* tetragonal-phase (P4mm) PbTiO$_{3}$(001) with SrO-terminated SrRuO$_{3}$(001) top and bottom contacts shorted together, 17 cation planes thick, ending in TiO2, cubic perovskite SrRuO3 strained to fit the film, abrupt single-domain model, with Nb in place of all the outermost cations at its top interface, polarized away from the top interface, reached by spontaneous reversal from the opposite polarity: PBEsol on r²SCAN+rVV10 geometries (remark: the same calculation in HSE06 missed its lab check; sensitive to the k-mesh; carriers spilled into the film in r2SCAN+rVV10, so barriers and fields reflect a pinned band edge, not the interface; electrons in the film probably pin an interface's barrier) electron injection barrier at the electrode from which the polarization points away 0.26 eV, electron Schottky barrier height with polarization pointing toward the interface -0.32 eV, E$_{F}$ − E$_{V}$ at the interface that the polarisation points away from 1.40 eV, hole SBH at the interface on the head side of the polarization vector 1.98 eV